Compound & Case & Functional & Remark & Result \\
\hline
OH-terminated amorphous HfO2 (6.7 OH nm⁻²) & reaction O-H* + Hf(NMe2)4 → O-Hf(NMe2)3* + HNMe2 (Hf(NMe2)4 = tetrakis(dimethylamido)hafnium) at a full inhibitor layer of 1,2-ethanedithiol (bound by ethanedithiol + OH* → C2H5S2* + H2O; 3.3 per nm²), 1.19 nm² surface unit cell & r2SCAN+rVV10 & not checked against measurements; a surface atom is drawn up, over an unknown barrier; one patch of a glass that a learned potential made & adsorbed-product state energy with respect to the isolated reactants -0.90 eV; reaction energy from the separated reactants to the separated products -0.11 eV \\
clean (110) surface of copper & reaction MoO2Cl2 → MoO2Cl* + Cl* at a full inhibitor layer of aniline (bound by aniline → C6H6N* + ½ H2; 3.7 per nm²), less one molecule per cell,, 1.08 nm² surface unit cell & r2SCAN+rVV10 & not checked against measurements & adsorbed-product state energy with respect to the isolated reactants -3.11 eV \\